crystal, space group, system, theory, result
Ag3IrAu2, P4/mmm, -, PET-OMAD-S (machine-learned potential), second-order elastic constant C44 46.11 GPa; polycrystalline Poisson's ratio ν (Hill average) 0.370; longitudinal wave velocity of the polycrystalline aggregate 3.753 km/s; aggregate shear-wave velocity VS 1.704 km/s; θD from elastic constants 225.9 K
CrTiTaC3, Imm2, -, PET-OMat-S (machine-learned potential), highest Γ-point phonon frequency of the simulation cell 764.4 1/cm
CsIrSe2, P6_3/mmc, -, optB88-vdW, θD from elastic constants 226.6 K
Hf2TiSiO8, I-4m2, at 3 GPa, HSE06+BSE, exciton binding energy (lowest direct state) 0.590 eV; energy of the first bright exciton 4.987 eV; BSE refractive index at 589 nm 2.095